1. Si (silicon), substitutional H dopant (HSi), charge state +1, H relaxed off-center, resembling an interstitial–vacancy pair, free-carrier scattering neglected: r²SCAN + T-matrix and Boltzmann transport (remark: this method missed its lab check on dopants that give free carriers; rough, as an atom is too loosely held to be harmonic) phonon thermal conductivity at 300 K and a defect density of 1 × 10¹⁷ cm⁻³ 162 W/(m·K), lattice thermal conductivity (LTC) with 1 × 10^18 defects/cm^3 at T = 300 K 150 W/(m·K), 300 K lattice thermal conductivity at a defect density of 1E19 cm-3 109 W/(m·K), k_ph (300 K, defect conc. 1e20 cm⁻³) 47.2 W/(m·K)
2. ordered Hf₀.₅Zr₀.₅O₂ (space group P2₁), O-site C (CO), ordered alloy, Wyckoff position 2a, neighbors: 2 Zr + 2 Hf + 4 O, mean distance 2.38 Å: r²SCAN with HSE06 band edges (remark: the host's gap may be too narrow) trap level E_t − E_v (+4/+3) 2.66 eV, trap depth E_c − E_t (+4/+3) 3.04 eV, trap level E_t − E_v (+3/+1) 2.79 eV, trap depth E_c − E_t (+3/+1) 2.92 eV, trap level E_t − E_v (-1/-2) 2.96 eV, trap depth E_c − E_t (-1/-2) 2.75 eV
3. low quartz (silica), Al-vacancy pair (AlSi–VO), most stable configuration of each charge state: DFT-r2SCAN (remark: its two charges lie on unlike sites or axes; not checked against measurements) trap level E_t − E_v (+1/-1) 3.07 eV, dε(+1/-1)/dP, referenced to the VBM -3 meV/GPa, pressure coefficient of the (+1/-1) transition level relative to the conduction band, as depth below the CBM 96 meV/GPa
4. amorphous Al2O3 with 7.2 OH per nm², reaction SiMe2(NMe2)2 → SiMe2(NMe2)* + NMe2* (SiMe2(NMe2)2 = bis(dimethylamino)dimethylsilane), 1.11 nm² cell, gas at 10 Pa: transition-state theory on ωB97M-V//r²SCAN+rVV10 (remark: r2SCAN+rVV10 missed its lab check on sticking probabilities; one patch of a glass that a learned potential made; other bonds change too; the saddle covers only part of the step; the slab has a lower form; with estimated vibrations) lg(k/s⁻¹) for the reaction starting from the adsorbed state, 250 °C -5.1
5. clean W(110) surface, reaction Hf(NEtMe)4 → C12H31HfN4* + H* (by C-H scission; Hf(NEtMe)4 = tetrakis(ethylmethylamido)hafnium) at a full inhibitor layer of aniline (bound by aniline → C6H6N* + ½ H2; 2.0 per nm²), slab cell with a surface area of 1.48 nm²: r²SCAN+rVV10 (remark: not checked against measurements; an unconfirmed saddle) apparent barrier (transition state vs. separated reactants) -0.64 eV, E_a from the adsorbed state 0.53 eV, shift of the transition-state energy by the inhibitor, inhibited less uninhibited surface, each at its best site 2.77 eV
6. clean Ru(0001) surface, reaction Hf(OtBu)4 → C16H35HfO4* + H* (by C-H scission; Hf(OtBu)4 = tetrakis(tert-butoxo)hafnium) at a full inhibitor layer of trimethoxy(propyl)silane (bound by Si(nPr)(OMe)3 → SiC6H15O3* + ½ H2; 1.9 per nm²), at a gas pressure of 10 Pa, in a 1.57 nm² simulation cell: transition-state theory on rev-vdW-DF2//r²SCAN+rVV10 (remark: not checked against measurements; an unconfirmed saddle; the inhibitors move aside, over an unknown barrier; with estimated vibrations) Arrhenius activation energy for reaction from the adsorbed state (250 °C) 1.29 eV, lg(k/s⁻¹) for the reaction starting from the adsorbed state, 250 °C -1.1, log10 of the reverse rate constant in s⁻¹ at 250 °C 7.2, log10 of the reactive sticking coefficient at 250 °C -15.1
7. PdSi (palladium monosilicide) (space group Pnma), Pd vacancy (VPd): PBEsol + transition-state theory with r²SCAN vibrations (remark: the same calculation in r2SCAN missed its lab check on diffusion in compounds; a lower path may exist) log₁₀ of the defect's own diffusivity parallel to c (cm²/s, not multiplied by defect concentration) at 300 °C -21.3
8. hydroxylated β-Ga₂O₃(010) (5.8 terminal and 5.8 bridging OH/nm²) after adsorption of 4.4 HF/nm², removal of one surface atom as GaF3(g), A = 1.37 nm² per surface cell: rev-vdW-DF2//r²SCAN+rVV10 (remark: not checked against measurements; an upper bound) energy of removal at the most favourable site found, using surface ligands where any are needed 5.38 eV
9. solution-phase oxidation by HO₂⁻ of the Si–Si linkage in SiH₂(SiH₃)–SiH₃ (a cluster mimicking silicon, with water as solvent), 3 more waters included explicitly, 1 mol dm⁻³ etchant, oxidation proceeds stepwise: ωB97M-V/SMD//B3LYP-D4 (remark: this method missed its lab check) electronic complexation energy (reactant complex minus separated reactants) -29.2 kJ mol⁻¹, electronic energy of the first saddle point (Si–O bond formation) measured from the separated reactants -26.8 kJ mol⁻¹, electronic energy of the intermediate relative to the separated reactants (with the bond whole) -39.6 kJ/mol, electronic energy of the second transition state relative to the separated reactants (Si-O forms, Si-Si breaks and O-O breaks) -3.6 kJ/mol, ΔE_elec of the product complex vs. separated reactants -549.1 kJ mol⁻¹
10. F on O's site in amorphous InGaZnO4 (cooled at 270 K/ps), at an O site originally bonded to Ga at 1.90 Å, Ga at 2.04 Å, In at 2.12 Å, In at 2.30 Å: HSE06 (relaxed in HSE06) (remark: a learned potential made the glass; not checked against measurements; one site in one model) trap depth E_c − E_t (+1/-1) -0.88 eV
11. amorphous In-Zn mixed oxide with a molar In-to-Zn ratio of 1:5, O atom (bonded to 1 In and 3 Zn; 3.42 Å from the defect) at an O vacancy (charge +2; the missing O was bonded to 3 In; nearest metals In at 2.1 Å, In at 2.3 Å, In at 2.9 Å, Zn at 2.9 Å and Zn at 3.1 Å): DFT-r2SCAN (remark: such values missed their lab check; a learned potential made the glass; includes a lasting rearrangement of the glass) ¹⁷O NMR quadrupolar coupling parameter C_Q -3.09 MHz, electric field gradient asymmetry parameter 0.25
12. oxidative attack of H₂O₂ on the Ge–Si bond of the Ge(SiH₃)(OH)₂–SiH₃ cluster model of SiGe in water, 2 more waters included explicitly, 1 mol dm⁻³ etchant, oxidation proceeds stepwise: ωB97M-V/C-PCM//B3LYP-D4 (remark: this method missed its lab check; ωB97M-V's barriers for Ge and SiGe are far above those from measured etch rates) ΔG‡ at 25 °C (maximum rise in G from the reactants or any prior minimum) 86.2 kJ mol⁻¹, common logarithm of the transition-state theory (TST) rate per bond per second in 1 molar etchant at 25 °C -2.3
13. amorphous In-Ga mixed oxide with a molar In-to-Ga ratio of 1:2, Ga atom (neighbours O at 1.81, 1.94, 1.94 and 2.07 Å; nearest metal Ga at 2.91 Å; 2.08 Å from the defect) at an O vacancy (charge +1; the missing O was bonded to 3 Ga; nearest metals Ga at 2.0 Å, Ga at 2.1 Å, Ga at 2.4 Å, Ga at 2.8 Å and Ga at 3.3 Å): HSE06 on r²SCAN geometries (remark: a learned potential made the glass; this form is never the stable one in HSE06) s contribution to the local spin moment in the PAW sphere 0.029 electrons, p contribution to the atom's net spin in its projector augmented-wave (PAW) sphere 0.028 electrons, d component of the site-projected spin magnetisation (PAW sphere) 0.005 electrons
14. V_O with 2 added H near the a-HfO₂/a-In₃GaZn₂O₈ interface, 6.4 Å deep in a-In₃GaZn₂O₈, measured from interface 1: TASK (remark: one site in one model; the glass itself may hold the carrier; the passivant doesn't stay bonded at the defect; the same calculation in HSE06 missed its lab check) E_t − E_v (+4/+2), a-In₃GaZn₂O₈ 1.47 eV
15. amorphous HfO₂ with 6.7 OH/nm², reaction [C4H10N]* + HfCp(NMe2)3 → NMe2* + [C4H10N]Hf(C5H5)(NMe2)2 (HfCp(NMe2)3 = (cyclopentadienyl)tris(dimethylamido)hafnium) at a full inhibitor layer of butylamine (bound by BuNH2 + OH* → C4H10N* + H2O; 4.2 per nm²), less one molecule per cell,, slab cell with a surface area of 1.19 nm²: rev-vdW-DF2//r²SCAN+rVV10 (remark: not checked against measurements; in the adsorbed product the ligand only bridges to the surface; one patch of a glass that a learned potential made) reaction energy to the adsorbed products, relative to the separated reactants 0.42 eV
16. the aqueous conversion of [Y(OH)3(H2O)4] (capped octahedral, singlet) to [Y(OH)3(H2O)2] (trigonal bipyramidal, singlet), balanced by liquid water: LC-ωPBE-D3(BJ)/SMD//B3LYP-D4 with no outer waters (remark: not checked against measurements) standard Gibbs free energy change at 25 °C -13.1 kJ mol⁻¹
17. gaseous ZrF4(OMe2), name: (dimethyl ether)tetrafluorozirconium: binary-encounter-Bethe (BEB) theory on Hartree-Fock orbitals with an ωB97M-V threshold (remark: not checked against measurements; Hartree-Fock's electronic state may differ from DFT's) total EI cross section (12 eV) 0.0224 Å², total EI cross section (15 eV) 0.231 Å², total EI cross section (20 eV) 1.83 Å², total EI cross section (30 eV) 6.09 Å², total EI cross section (50 eV) 10.6 Å², total EI cross section (70 eV) 12.5 Å²
18. SiC (silicon carbide) (space group P6₃mc), V_Si defect at the basal 90° Shockley partial dislocation with Si core, 4H polytype, Burgers vector 1/3⟨1-100⟩, line along ⟨11-20⟩, glide plane (0001), core structure: glide set, with the single-period reconstruction, one defect per 12.3 Å of line: DFT-r2SCAN (remark: a neighbour fills the vacancy at the core or in the bulk) lowest-energy site to core center distance (q = +1) 1.8 Å
19. clean Mo(110) surface, C atom (bonded to H and 2 C, and to Mo of the surface; C-C 1.43 to 1.45 Å, C-surface Mo 2.53 Å) of intact adsorbed pyridine, surface coverage 0.89 nm⁻²: r²SCAN ΔSCF on r²SCAN+rVV10 geometries (remark: not checked against measurements) core-level C 1s binding-energy shift (relative to C bonded to H and 2 C in gaseous pyridine, 1.39 and 1.39 Å from its heavy neighbours, after adding the adsorbate-free surface's work function) -1.83 eV, initial-state part of the C 1s shift (relative to C bonded to H and 2 C in gaseous pyridine, 1.39 and 1.39 Å from its heavy neighbours, after adding the adsorbate-free surface's work function) 1.31 eV, final-state (screening) part of the C 1s shift (relative to C bonded to H and 2 C in gaseous pyridine, 1.39 and 1.39 Å from its heavy neighbours, after adding the adsorbate-free surface's work function) -3.14 eV
20. Sr-doped polar orthorhombic HfO₂ (Pca2₁) with Sr on 3.12% of cation sites and charge-compensating vacancies on 1.56% of O sites, biaxially strained (+2%) (111) film, single Hf₃₁SrO₆₃ SQS, coherent polarization reversal through the tetragonal structure: r²SCAN+rVV10 (remark: the tetragonal structure is no minimum here, so the path may pass by others) volume per cation at the transition state 33.78 Å^3, computed band gap E_g (at the transition state) 4.6 eV
21. amorphous In-Ga-Zn-O (In:Ga:Zn = 10:1:1), O atom (bonded to 3 In and 1 Zn; to 2 In and 1 Zn without the defect; 2.46 Å from the defect) at interstitial H (charge -1; as H on metal; nearest metals In at 1.9 Å, In at 2.0 Å, Ga at 2.8 Å, Ga at 3.0 Å and In at 3.1 Å): DFT-r2SCAN (remark: not checked against measurements; a learned potential made the glass; usually not the lowest form at this charge; without the cell's charged background, about 0.2 eV higher per unit of positive charge; with the core hole its sign may differ) O 1s binding energy shift without final-state effects, relative to the O average in the defect-free film -0.55 eV, initial-state oxygen 1s core-electron binding energy minus that of the same atom without the defect -0.26 eV
22. copper on W sites in the tetragonal WSi₂(110) / Ti-terminated TiN(111) coincidence interface, 1 solute per 0.71 nm², 4:9 surface unit cell match, twist angle 0.2°, TiN strain 1.2% and 0.4%: DFT-PBEsol (remark: not checked against measurements; an idealized interface, with no sites tried inside the TiN) energy of the solute at its most stable segregation site minus that on a substitutional site in bulk WSi₂ -2.27 eV
23. GaN (gallium nitride), Sn-vacancy pair (SnGa–VN), total spin moment of 0 μB in the +2 charge state and 1 μB in the +1 charge state: DD-r²SCAN generalised configuration coordinate offset ΔQ between the +2 and +1 charge states 3.08 amu^½ Å, max. atomic displacement, +2/+1 0.19 Å
24. hydrogen-passivated Si₀.₅Ge₀.₅(100)-2×1 surface (one H on each dimer atom), F atom (bonded to Si of the surface; one of 2 alike) of reacted SF6 (split into F4S (with no bond to the surface) and 2 × F (on Si)), surface coverage 0.82 nm⁻²: r²SCAN ΔSCF on r²SCAN+rVV10 geometries (remark: its lab check passed, but had no case like this; one random arrangement of the alloy; other products may be lower) F 1s core-level binding energy (CLBE, from the surface's pre-adsorption vacuum level, aligned to one measured peak) 690.60 eV
25. elementary step CH₂OH* + * → CHOH* + H* on C54-TiSi₂(111) with Si termination: r²SCAN+rVV10//rev-vdW-DF2 (remark: the same calculation in rev-vdW-DF2 missed its lab check) E_TS − E_IS, with the adsorbed reactant as initial state 0.93 eV
26. amorphous In-Ga-Zn oxide (In:Ga:Zn = 1:3:6), Ga atom (with a share of the trapped electrons; neighbours O at 1.82, 1.88 and 1.93 Å; nearest metal Ga at 2.35 Å; 4.18 Å from the defect) at interstitial H (charge -1; as a hydroxyl; nearest metals Zn at 2.3 Å, Zn at 2.4 Å, Ga at 2.4 Å, Zn at 2.7 Å and Zn at 2.9 Å): LAK ΔSCF on r²SCAN geometries (remark: not checked against measurements; a learned potential made the glass; metals trap two of the electrons, and in HSE06 such forms are almost never as stable as charge +1; without the cell's charged background, about 0.2 eV higher per unit of positive charge) Ga 2p core-level shift (CLS) from the mean Ga binding energy in the pristine film -0.50 eV
27. gas-phase dissociative electron attachment e⁻ + CuF(dmap) → CuF⁻ + dmap, dmap: 1-dimethylamino-2-propoxo: B2GP-PLYP-D3(BJ)//ωB97X-D3(BJ) (remark: not checked against measurements) thermochemical onset at 0 K 1.83 eV
28. hydroxylated anatase TiO₂(001) surface bearing 4.7 terminal OH/nm², after 4.7 OH/nm² were substituted by Br, removal of one surface atom as TiBr4(g), A = 1.28 nm² per surface cell: HSE06//r²SCAN+rVV10 (remark: not checked against measurements; an upper bound) energy of removal at the most favourable site found, using surface ligands where any are needed 4.98 eV
29. near-interface Si dangling bond with three C back-bonds at SiO₂/4H-SiC(11̄00), interface 2, depth 0.4 Å on the 4H-SiC side: DFT-r2SCAN (remark: one site in one model; a nearby site is lower; a lower state of another sort isn't counted; the same calculation in HSE06 failed its lab check) E_t − E_v (+1/0), 4H-SiC 1.95 eV, E_t − E_v (0/-1), 4H-SiC 2.47 eV
30. OH-terminated wz-CoO(0001), 5.7 bridge-bonded OH per nm², a model for cobalt's native oxide, reaction [C2H3O2]* + Ru(tmm)(CO)3 → [C2H3O2]Ru(tmm)(CO)2* + CO (Ru(tmm)(CO)3 = tricarbonyl(trimethylenemethane)ruthenium) at a full inhibitor layer of acetic acid (bound by AcOH + OH* → C2H3O2* + H2O; 5.7 per nm²), slab cell with a surface area of 1.40 nm²: r²SCAN+rVV10 (remark: not checked against measurements; an unconfirmed saddle) apparent barrier (transition state vs. separated reactants) 1.79 eV, E_a from the adsorbed state 2.21 eV
31. gaseous VOCl3, name: trichlorooxovanadium: CCSD(T)//ωB97X-D3(BJ) (remark: not checked against measurements; a large triples correction) VEA 2.73 eV, adiabatic electron affinity (AEA) 3.33 eV, VDE of the anion 3.71 eV
32. β-Si₃N₄(0001) with 6.0 OH/nm² and 6.0 NH/nm², reaction O-[C3H9Si]* + Hf(NMe2)4 → O-Hf(NMe2)3* + [C3H9Si]NMe2 (Hf(NMe2)4 = tetrakis(dimethylamido)hafnium) at a full inhibitor layer of (dimethylamino)trimethylsilane (bound by SiMe3(NMe2) + H* → SiC3H9* + C2H7N; 2.0 per nm²), less one molecule per cell,, slab cell with a surface area of 1.50 nm²: r²SCAN+rVV10 (remark: not checked against measurements; the separated products may be too high; the slab has a lower form) ΔE_rxn (separated reactants → separated products) -0.65 eV